{"formula": "GaN", "case": "Li replacing Ga neighboring In replacing Ga (Li_Ga–In_Ga), charge -2, Cs symmetry, local vibrational mode: the 5th highest of 9, in a phonon gap", "xc": "r2SCAN", "share of the mode's kinetic energy (on the defect's Li)": 0.53, "share of the mode's kinetic energy (on an N 2.03 Å from the defect's Li, the higher in share of 2 such)": 0.18, "share of the mode's kinetic energy (on an N 2.03 Å from the defect's Li, the lower in share of 2 such)": 0.11, "share of the mode's kinetic energy (on an N 2.02 Å from the defect's Li)": 0.06, "angle of the motion from the c axis (for the defect's Li) [degrees]": 67}
{"formula": "substitutional Ni on the Ta site in amorphous Ni50Ta50", "case": "site average", "xc": "RPBE on r2SCAN geometries", "remark": "not checked against measurements; a learned potential made the glass; only 2 sites gave a value", "substitution energy (against bulk Ni and bulk Ta) [eV]": -0.31}
{"formula": "P on Ru's site in amorphous Ru50Zr50", "case": "mean over sites", "xc": "RPBE on r2SCAN geometries", "remark": "not checked against measurements; a learned potential made the glass; sites were chosen for an easy hop of the host's atom", "binding energy to a neighbouring Ru vacancy (positive if they attract) [eV]": 0.27, "barrier to hop into a neighbouring Ru vacancy [eV]": 0.81}
{"formula": "free-standing fluorite-type CeO2 (Fm-3m) nanosheet with (111) faces and 5 cation layers", "case": "HF adsorbed on both faces, 5 per 51 Å² on each", "xc": "r2SCAN+rVV10", "remark": "not checked against measurements", "mean bond length in cation layer 1 (counted from the surface, mean of both faces) [Å]": 2.314, "mean bond length in cation layer 2 (counted from the surface, mean of both faces) [Å]": 2.349, "mean bond length in cation layer 3 (counted from the surface, mean of both faces) [Å]": 2.350}
{"formula": "attack of HF(aq) that breaks the Si–N bond of Si(NHSiH3)2(NH2)-NHSiH3 (a cluster representing silicon nitride)", "case": "1 M etchant, 3 more waters treated explicitly, associative channel", "xc": "r2SCAN-D4/SMD//B3LYP-D4", "remark": "this method missed its lab check; in ωB97M-V/SMD it lies below a neighboring minimum, so is no barrier from that side", "Gibbs energy of the second transition state relative to the separated reactants (2 H transfers, 25 °C) [kJ/mol]": 6.2}
{"formula": "W(NtBu)2(NMe2)2 adsorbed on α-cristobalite SiO2(101) with 4.9 F per nm²", "case": "non-dissociative adsorption, θ = 0.61 nm⁻²", "xc": "r2SCAN+rVV10", "remark": "not checked against measurements", "adsorption energy (negative if bound) [eV]": -0.69}
{"formula": "vacancy-compensated Hf-doped Al0.75Sc0.25N in the layered hexagonal phase, kept flat, with 6.25% Hf and 2.08% vacancies per cation site", "case": "in-plane lattice fixed to that of wurtzite (0001) at -2% biaxial strain, one Al32Sc12Hf3N48 special quasirandom structure", "xc": "r2SCAN", "remark": "not checked against measurements", "lattice constant a [Å]": 3.211, "lattice constant c [Å]": 4.639}
{"formula": "Pt2Si", "sg": "No. 139", "case": "free-standing 0.77 nm diameter [100] nanowire, 12 atoms/cell, cell formula Pt8Si4, 300 K, I ∥ wire axis", "xc": "PBEsol + non-self-consistent spin-orbit coupling on rescaled r2SCAN geometries", "remark": "not checked against measurements; very sensitive to the Fermi level", "ballistic conductance (Fermi level shifted by -0.2 eV) [G₀]": 2.51, "ballistic conductance (Fermi level shifted by -0.1 eV) [G₀]": 2.53, "ballistic conductance (Fermi level shifted by +0.1 eV) [G₀]": 1.14, "ballistic conductance (Fermi level shifted by +0.2 eV) [G₀]": 1.14}
{"formula": "m-HfO2", "case": "Ta replacing Hf neighboring La replacing Hf (Ta_Hf–La_Hf), charge +1, spin 1/2, about C1 symmetry, nucleus: O with 1 O at 2.09 Å and 4 Hf at 2.21 to 2.49 Å, 2.09 Å from the atom with the most spin", "xc": "r2SCAN on HSE06 geometries", "quadrupole coupling eQVzz/h of ¹⁷O [MHz]": -6.59, "net spin on the atom (in its Voronoi cell) [electrons]": 0.441}
{"formula": "S on O's site near the interface of amorphous HfO2 on monolayer MoS2", "case": "1.4 Å into the amorphous HfO2 from interface 2, at a site bonded to 3 Hf", "xc": "r2SCAN+rVV10", "remark": "one site in one model; one charge is only metastable; the glass itself may hold the carrier; a nearby site is lower; a lower state of another sort isn't counted; includes a wider rearrangement of the stack; the same calculation in HSE06 missed its lab check", "transition level above valence band of monolayer MoS2 (+3/+2) [eV]": -0.06}
{"formula": "Zr-substituted GaN (P63mc, Ga-site dopant fraction 2.78%, dopant concentration 1.2×10²¹ cm⁻³)", "case": "regularly spaced neutral dopants, constrained to the pristine r2SCAN cell, no SO coupling", "xc": "r2SCAN", "remark": "the same calculation in HSE06 missed its lab check", "calculated change in the band gap (undoped host with as many electrons in jellium) [eV]": -0.023, "rise of the absorption edge (undoped host with as many electrons in jellium) [eV]": 1.509, "optical effective mass (undoped host with as many electrons in jellium) [m_e]": 0.462, "unscreened plasma energy (undoped host with as many electrons in jellium) [eV]": 1.91}
{"formula": "diamond cubic Si", "sg": "Fd-3m", "case": "interstitial Cl, charge 0, spin 1/2, about C2 symmetry, nucleus: Cl with 2 Si at 2.17 Å, part of the defect, 2.17 Å from the atom with the most spin", "xc": "r2SCAN on HSE06 geometries", "remark": "the cell is far too small for this state; sensitive to the k-mesh; the isotropic part lacks core polarization; in a test radical the isotropic part was over 25% off the all-electron value", "isotropic ³⁵Cl hyperfine coupling a [MHz]": 40.1, "axial ³⁵Cl hyperfine coupling b (A∥ = a + 2b) [MHz]": -1.46}
{"formula": "the reaction OCHCH2CO* → OCCH2CO* + H* on Ir(100)", "xc": "r2SCAN+rVV10//rev-vdW-DF2", "remark": "the same calculation in rev-vdW-DF2 missed its lab check", "activation barrier from the adsorbed reactant [eV]": 0.29}
{"formula": "amorphous In-Ga-Zn oxide (In:Ga:Zn = 1:4:1)", "case": "O atom (bonded to 2 Ga and 1 Zn; to 3 Ga and 1 Zn without the defect; 2.78 Å from the defect) at an O vacancy holding one H (charge -1; as H on metal; the missing O was bonded to 1 In and 3 Ga; nearest metals Ga at 1.8 Å, Ga at 2.0 Å, In at 2.5 Å, Ga at 2.5 Å and Ga at 3.1 Å)", "xc": "r2SCAN", "remark": "not checked against measurements; a learned potential made the glass; metals trap two of the electrons, and in HSE06 such forms are almost never as stable as charge +1; without the cell's charged background, about 0.2 eV higher per unit of positive charge; with the core hole its sign may differ", "initial-state O 1s binding-energy shift (relative to its element's mean in the defect-free film) [eV]": 0.18, "initial-state O 1s binding-energy shift (relative to the same atom without the defect) [eV]": -0.18}
{"formula": "rutile SnO2", "sg": "No. 136", "case": "interstitial Cu (Cu_i), charge state +2, 1 unpaired electron", "xc": "PBEsol", "distance from Cu to O (the 2 nearest O) [Å]": 1.86, "stretching force constant between Cu and O (the 2 nearest O) [eV/Å²]": 13.0, "distance from Cu to O (the 3rd to 6th nearest O) [Å]": 2.22, "stretching force constant between Cu and O (the 3rd to 6th nearest O) [eV/Å²]": 0.9, "distance from Cu to Sn (the 2 nearest Sn) [Å]": 2.64, "stretching force constant between Cu and Sn (the 2 nearest Sn) [eV/Å²]": 5.3}
{"formula": "W(100) without adsorbates", "case": "one impact of a neutral 25 eV He atom, θ = 0°, trajectory passing 1.86 Å from one outermost W and 1.91 Å from a second outermost W, substrate at 0 K", "xc": "r2SCAN+rVV10 on r2SCAN geometries", "remark": "not checked against measurements; one trajectory, not a mean", "lasting energy change (of the relaxed slab holding the He and whatever left it, at rest, over the untouched slab and the free projectile) [eV]": 6.18}
{"formula": "amorphous InGaZnO4", "case": "Zn atom (bonded to 4 O; 3.48 Å from the defect) at interstitial H (charge +1; as a hydroxyl; nearest metals Ga at 2.5 Å, Ga at 2.5 Å, In at 2.8 Å, In at 2.8 Å and Ga at 3.2 Å)", "xc": "r2SCAN", "remark": "such values missed their lab check; a learned potential made the glass; includes a lasting rearrangement of the glass", "quadrupole coupling C_Q of ⁶⁷Zn [MHz]": 16.3, "field-gradient asymmetry η": 0.76}
{"formula": "the reaction Al(CH3CH(CH2)CH3)F* → AlF* + CH3CH(CH2)CH3* on Al-terminated NiAl(100)", "xc": "optB88-vdW//rev-vdW-DF2", "remark": "this method puts whole depositions too far uphill", "reaction energy (each species adsorbed separately) [eV]": -0.38}
{"formula": "the reaction Ru(CH2CHCH2)2(cod)* + O* → Ru(CH2CHCH2)(CH2CCH2)(cod)* + OH* on Ru(0001) precovered with 7.5 O per nm²", "case": "1.59 nm² cell, cod: 1,5-cyclooctadiene", "xc": "harmonic transition-state theory on rev-vdW-DF2", "remark": "this method missed its lab check on clean surfaces' barriers; may be too fast, as any rise to the separated fragments isn't counted", "log10 of the forward rate constant in s⁻¹ (200 °C, per site at unit coverages)": -2.4, "log10 of the forward rate constant in s⁻¹ (300 °C, per site at unit coverages)": 0.2, "log10 of the forward rate constant in s⁻¹ (400 °C, per site at unit coverages)": 2.1}
{"formula": "cubic Y2O3", "sg": "No. 206", "case": "La diffusing interstitially, path: the lowest for long-range travel, charge +3", "xc": "HSE06", "remark": "not checked against measurements", "lowest principal value of the saddle's elastic dipole less the ground state's orientation average (positive if it expands the crystal) [eV]": 0.1, "middle principal value of the saddle's elastic dipole less the ground state's orientation average (positive if it expands the crystal) [eV]": 7.6, "highest principal value of the saddle's elastic dipole less the ground state's orientation average (positive if it expands the crystal) [eV]": 12.0}
{"formula": "initially bare diamond(100), with symmetric dimers (2×1), after adsorbing 4.0 HF per nm²", "case": "1.01 nm² cell", "xc": "r2SCAN+rVV10", "remark": "r2SCAN+rVV10's magnetism here may be an artefact", "number of broken back bonds in the cell": 0}
{"formula": "reaction intermediate of TaBr5 + BCl3 → TaBr4Cl + BBrCl2 (ligand exchange, gas phase)", "case": "singlet state, old and new bonds both present", "xc": "ωB97X-D3(BJ)", "B-Br distance (bond that the reaction forms) [Å]": 2.13, "B-Br Mayer bond order (bond that the reaction forms)": 0.77}
{"formula": "surface reaction Si2H6_ad → SiH3SiH2_ad + H_ad on Si-terminated MoSi2(112) (tetragonal phase) in the presence of 16.9 coadsorbed F per nm²", "case": "1.24 nm² of surface per periodic cell", "xc": "optB88-vdW//rev-vdW-DF2", "remark": "the same calculation in rev-vdW-DF2 missed its lab check on clean surfaces' barriers; the surface itself rearranges; the layer has a lower arrangement that the search missed; the layer rearranges into a higher form than its reference, and a lower one may exist; may include a further rebuilding of the surface", "activation barrier from the adsorbed reactant [eV]": 1.28}
{"formula": "TeCl⁺ + NiPr2 + 2e⁻ channel in electron ionization of gas-phase TeCl(NiPr2)", "xc": "CCSD(T)//ωB97X-D3(BJ)", "remark": "not checked against measurements", "thermochemical threshold energy at 0 K [eV]": 10.90}
{"formula": "a-In–Ga–Zn–O with cation ratio In:Ga:Zn = 3:1:2", "case": "In atom (neighbours O at 2.16, 2.18, 2.20, 2.20, 2.22 and 2.30 Å; nearest metal In at 3.18 Å; 5.02 Å from the defect) at an O vacancy with one H 3.6 Å away (charge 0; as H on metal; the missing O was bonded to 3 In and 1 Ga; the metals nearest to the vacant site are Zn at 1.7 Å, Ga at 1.8 Å, In at 2.5 Å, Zn at 2.9 Å and Zn at 3.5 Å)", "xc": "r2SCAN", "remark": "not checked against measurements; a learned potential made the glass; this method's Ga and In couplings were 30 to 70% too small in two measured radicals; the isotropic part lacks core polarization; this form is never the stable one in HSE06", "isotropic ¹¹⁵In hyperfine coupling [MHz]": 174, "principal ¹¹⁵In hyperfine value (smallest in size) [MHz]": 169, "principal ¹¹⁵In hyperfine value (middle in size) [MHz]": 170, "principal ¹¹⁵In hyperfine value (largest in size) [MHz]": 184}
{"formula": "bare hexagonal La2O3(0001)", "case": "ordered monolayer of the carboxylic acid C9H18O2 (R-COOH → RCOO* + H*, R = octyl, H* on a surface anion), 3.74 molecules per nm², 2 per cell", "xc": "optB88-vdW on rev-vdW-DF2 geometries", "remark": "not checked against measurements; includes a rearrangement of the surface", "reaction energy per molecule (from the uncoated surface and the gas, negative if favourable) [eV]": -2.89}
{"formula": "c-In2O3", "case": "vacancy on the In sublattice neighboring N replacing O (V_In–N_O), charge +1, spin 1/2, on the In site with 6 O at a mean 2.19 Å, about C1 symmetry, nucleus: In with 6 O at 2.12 to 2.30 Å, 3.04 Å from the atom with the most spin", "xc": "PBEsol on HSE06 geometries", "remark": "this charge is never the stable one", "quadrupole coupling eQVzz/h of ¹¹⁵In [MHz]": 192, "net spin on the atom (in its Voronoi cell) [electrons]": 0.009}
{"formula": "beta-Ga2O3", "sg": "C2/m", "case": "Ge on Ga's site next to Mg on Ga's site, charge +1, spin 1/2, on the Ga site with 4 O at a mean 1.84 Å and the Ga site with 6 O at a mean 2.00 Å, about C1 symmetry, nucleus: Ga with 4 O at 1.82 to 1.90 Å, 1.9 Å from the atom with the most spin, the lower in isotropic coupling's size of 2 such", "xc": "r2SCAN on HSE06 geometries", "quadrupole coupling eQVzz/h of ⁶⁹Ga [MHz]": 28.4, "net spin on the atom (in its Voronoi cell) [electrons]": -0.005}
{"formula": "Ge4Se3S", "sg": "P-1", "case": "Si on Se's site, an ordered alloy, on the 2i site with 3 Ge neighbours at a mean 2.57 Å", "xc": "HSE06", "remark": "a charge may not be stable", "transition level above valence band (+4/+2) [eV]": 0.13, "transition level below conduction band (+4/+2) [eV]": 1.33, "transition level above valence band (0/-1) [eV]": 0.58, "transition level below conduction band (0/-1) [eV]": 0.88, "transition level above valence band (-1/-2) [eV]": 0.60, "transition level below conduction band (-1/-2) [eV]": 0.87}
{"formula": "reaction Ru(EtCp)2* → Ru(cyclo[C(CHCH3)CHCHCHCH])(EtCp)* + H* on Al-terminated RuAl(100) precovered with 14.9 Al per nm²", "case": "1.61 nm² of surface per periodic cell", "xc": "optB88-vdW//rev-vdW-DF2", "remark": "the same calculation in rev-vdW-DF2 missed its lab check on clean surfaces' barriers; the barrier may be too high, as the path starts above the reactants' lowest state; the layer is metastable; only an estimate, as no saddle converged", "activation barrier from the adsorbed reactant [eV]": 1.95, "energy of the transition state relative to the gas-phase reactant [eV]": 0.83, "energy of the transition state less that on the clean surface, both relative to the gas [eV]": 0.44}
{"formula": "single zirconium adatom at an A-type step, with its square microfacet, on Ni(111)", "xc": "r2SCAN+rVV10", "energy at the step's foot relative to the terrace [eV]": -1.130}
{"formula": "additional N atom in a-Ta50N32O18", "case": "one cell, maximum saddle on the easiest long-range path, surrounding Ta at 1.98, 2.03, 2.08, 2.13 Å, zero-point energy excluded", "xc": "r2SCAN", "remark": "not checked against measurements; an unconverged hop may be higher; exchange with the host's own atoms wasn't searched, and may be easier; for H in metallic glasses such barriers are mostly above the measured ones; a learned potential made the glass", "activation energy of permeation (per atom, from N2 gas) [eV]": 0.11}